Computed values

rutile GeO2 [P4_2/mnm, No. 136], -1.5% biaxial strain parallel to (110)
functional: HSE
theoretical direct gap Eg,dir: 4.155 eV
expt.: unstrained GeO2 (rutile, P42/mnm): band gap = 4.68 eV

Ba3Sr3As2PBr3 [Cm, No. 8]
functional: N12-SX
theoretical direct gap Eg,dir: 2.136 eV

spinel CdIn2O4 [Fd-3m]
functional: MS1
theoretical direct gap Eg,dir: 1.397 eV

ordered Sn0.5Si0.5O2 [Cmmm, No. 65], P = 10 GPa
functional: GW (G₀W₀@HSE06)
theoretical direct gap Eg,dir: 5.677 eV